First-principles data

ScF₃(100) slab at its fivefold-coordinated site, top Sc atom (originally bonded to 5 F) carrying 3 CF3COO (the surface has 3 F fewer), simulation cell with a 1.62 nm² cross-section parallel to the surface
functional: r²SCAN+rVV10
remark: a state may be metastable; includes a rearrangement of the surface
q_Bader(Sc): 2.28 e
total net charge on the ligands (Bader): -2.25 e
Δz(Sc), outward positive: 0.18 Å
shortest Sc-surface bond distance, d_min: 2.02 Å
residual coordination number of the Sc atom to the surface: 4